ordered CaTe<sub>0.5</sub>Se<sub>0.5</sub> (R-3m, #166) | r2SCAN+rVV10 | valence-band hole effective mass within the ab plane: 0.51 m_e | c-axis hole mass m<sub>h</sub>,c: 0.97 m_e
AlCrUO6 (P-31c) | r2SCAN+U | electron effective mass along c: 43 m_e